Calculated properties

CH$_{3}$O* on Rh(111) by rev-vdW-DF2 -> shortest bond from adsorbate O to surface Rh 2.13 Å, C-H bond length within the adsorbate 1.10 Å, C-O bond length within the adsorbate 1.44 Å